DFT results

Task: estimate the HSE06 (relaxed in HSE06) result for an interstitial O2 molecule in amorphous InGaZnO4 of low density (5.53 g/cm³) (at a site beside a void where it rests at charge 0 as a triplet O2 molecule, with O bonded to no metal, and O bonded to no metal) (remark: a learned potential made the glass; not checked against measurements, and a related check on crystals missed; one site in one model; includes a lasting rearrangement of the glass).
Answer: (0/-) acceptor level below the conduction band 0.51 eV and (-/2-) double acceptor level below the conduction band 0.66 eV

Task: estimate the HSE06 hybrid DFT result for baddeleyite-type (P21/c) ZrO2 with Sc substituting 6.25% of the cations, dopant-compensating vacancies on 1.56% of the O sites and additional uncompensated vacancies on 1.56% of the O sites (stress-free, one quasi-random Zr30Sc2O62 cell) (remark: not checked against measurements).
Answer: computed band-gap energy (counting any defect levels) 2.3 eV

Task: estimate the r²SCAN+rVV10 result for Ti(NMe2)4 adsorbed on 4H-SiC(0001), with one OH on each top Si atom (coverage 1.02 per nm², intact) (remark: an idealized termination).
Answer: adsorbate charge state from Bader charge analysis (net charge, electron gain negative) 0.04 e and ΔE_vac on adsorption -0.18 eV

Q: What does rev-vdW-DF2 give for SiH2Cl2 on Mo(321) (remark: some starts fell apart, so it may be short-lived)?
A: The adsorption zero-point energy difference, adsorbed minus free state is -0.01 eV, the sum of net atomic Bader charges over the adsorbate is -0.12 e, the Δφ on adsorption at 1.11 nm² per adsorbate is -0.68 eV and the highest harmonic vibrational frequency of the adsorbate is 2181 1/cm.

Q: What does r²SCAN+rVV10 give for the reaction TaCl5 → TaCl4* + Cl* on Ru (0001), bare (1.01 nm² cell)?
A: The Bader charge on the reacting Ru atom in the transition state is -0.22 e, the Bader charge on the reacting Ta atom in the transition state is 2.02 e and the Bader charge on the reacting Cl atom in the transition state is -0.52 e.

Task: estimate the r2SCAN meta-GGA result for an O atom (bonded to 4 In; 3.40 Å from the defect) at interstitial H (charge +1; as a hydroxyl; nearest metals In at 2.5 Å, In at 2.8 Å, In at 2.9 Å, In at 3.1 Å and In at 3.1 Å) in amorphous indium gallium zinc oxide with an atomic ratio of In:Ga:Zn = 3:1:1 (remark: not checked against measurements; a learned potential made the glass; without the cell's charged background, about 0.2 eV higher per unit of positive charge; with the core hole its sign may differ).
Answer: initial-state oxygen 1s core-electron binding energy minus its mean value in the film without defects -0.23 eV and initial-state chemical shift of the O 1s XPS binding energy from the same atom's defect-free value 0.04 eV

Task: estimate the ωB97M-V//ωB97X-D3(BJ) result for the gas-phase reaction C6H5NH2 + cyclo[OSiH2OSiH2] → C6H5NHSiH2OSiH2OH (second reactant: a molecular model of a siloxane ring of two Si; surface modeled: silica) (remark: not checked against measurements).
Answer: enthalpic barrier at 298 K from infinitely separated reactants along the singlet reaction path 41.2 kJ mol⁻¹

Q: What does HSE06 on r²SCAN+rVV10 geometries give for layered hexagonal (held flat) GaN with B on 16.7% of the cation sites (clamped to the wurtzite phase's (0001) plane at -1% biaxial strain, one quasi-random Ga40B8N48 cell) (remark: this method missed its lab check)?
A: The computed band-gap energy (counting any defect levels) is 3.4 eV.